Calculated properties

Li4CoMn3O8 (space group C2/m) was studied in r2SCAN+U, where its volume magnetization μ0M equals 0.65 T.
Rb2(PF6)F2 (space group C2/m) was studied in r2SCAN, where its volume magnetization μ0M equals 0.059 T.
Within r2SCAN, Ba7Cu3 (space group P63mc) is found to have a volume magnetization μ0M of 0.007 T and a Fermi-level spin polarization of -5 %.
Na2NpPuN4 (space group P2/m) was studied in r2SCAN, where its volume magnetization μ0M equals 0.49 T.